DFT results

## MnFe2Ni [P-6m2, No. 187], (11-20) facet, 7.3 Å thin film
PBEsol+DMFT results
maximum PM-phase persistent d-shell moment: 2.986 Bohr magnetons
instantaneous d-shell moment (maximum over sites): 3.324 Bohr magnetons

## CoAl6Ge2 [P-62m, No. 189], (10-10) facet, 5.7 Å thin film
PBEsol+DMFT results
maximum PM-phase persistent d-shell moment: 0.134 Bohr magnetons
instantaneous d-shell moment (maximum over sites): 1.325 Bohr magnetons
quasiparticle mass enhancement: 1.093

## ordered MoVS1.5Te2.5 [P3m1, No. 156], neutral molybdenum vacancy defect (site 1 of 2), simulation box of 36 atoms
PBEsol+DMFT results
maximum PM-phase persistent d-shell moment: 0.836 Bohr magnetons
instantaneous d-shell moment (maximum over sites): 2.056 Bohr magnetons

## MnFeSi2 [P4/mmm, No. 123], neutral antisite manganese on the silicon sublattice, simulation box of 32 atoms
PBEsol+DMFT results
maximum PM-phase persistent d-shell moment: 2.516 Bohr magnetons
instantaneous d-shell moment (maximum over sites): 2.906 Bohr magnetons

## TiSn3S7Se [R3m]
PBEsol+DMFT results
maximum PM-phase persistent d-shell moment: 0.012 Bohr magnetons
instantaneous d-shell moment (maximum over sites): 1.389 Bohr magnetons

## ScTiSi [P4/nmm, No. 129]
PBEsol+DMFT results
maximum PM-phase persistent d-shell moment: 0.275 Bohr magnetons
instantaneous d-shell moment (maximum over sites): 1.657 Bohr magnetons
quasiparticle mass enhancement: 1.195

## manganese thiochromite [P-1, No. 2]
PBEsol+DMFT results
maximum PM-phase persistent d-shell moment: 4.476 Bohr magnetons
instantaneous d-shell moment (maximum over sites): 4.540 Bohr magnetons

## Ti2ZrMoSe8, sheet
PBEsol+DMFT results
maximum PM-phase persistent d-shell moment: 1.415 Bohr magnetons
instantaneous d-shell moment (maximum over sites): 2.196 Bohr magnetons

## cubic strontium ferrate(IV), scandium-for-strontium substitution, 1 out of 7
PBEsol+DMFT results
maximum PM-phase persistent d-shell moment: 3.786 Bohr magnetons
instantaneous d-shell moment (maximum over sites): 3.941 Bohr magnetons

## trivanadium tetrasulfide [C2/m, No. 12]
PBEsol+DMFT results
maximum PM-phase persistent d-shell moment: 2.158 Bohr magnetons
instantaneous d-shell moment (maximum over sites): 2.548 Bohr magnetons

## MnCoPdAu6 [Cm, No. 8]
PBEsol+DMFT results
maximum PM-phase persistent d-shell moment: 4.010 Bohr magnetons
instantaneous d-shell moment (maximum over sites): 4.087 Bohr magnetons

## FeAs4 [C2/m, No. 12]
PBEsol+DMFT results
maximum PM-phase persistent d-shell moment: 0.062 Bohr magnetons
instantaneous d-shell moment (maximum over sites): 1.508 Bohr magnetons

## Fe2AlGe [Fm-3m], Si substituting for Ge, 1 in 8
PBEsol+DMFT results
maximum PM-phase persistent d-shell moment: 0.259 Bohr magnetons
instantaneous d-shell moment (maximum over sites): 1.637 Bohr magnetons

## MoPt2Si3 [Pmc21, No. 26], tin-for-silicon substitution (next to 1 Mo, 5 Pt and 2 Si), 1 out of 12
PBEsol+DMFT results
maximum PM-phase persistent d-shell moment: 0.083 Bohr magnetons
instantaneous d-shell moment (maximum over sites): 1.688 Bohr magnetons

## RbGeVCl6 [P312, No. 149]
PBEsol+DMFT results
maximum PM-phase persistent d-shell moment: 2.032 Bohr magnetons
instantaneous d-shell moment (maximum over sites): 2.241 Bohr magnetons

## Tl2MnBr6 [Fm-3m]
PBEsol+DMFT results
maximum PM-phase persistent d-shell moment: 3.329 Bohr magnetons
instantaneous d-shell moment (maximum over sites): 3.540 Bohr magnetons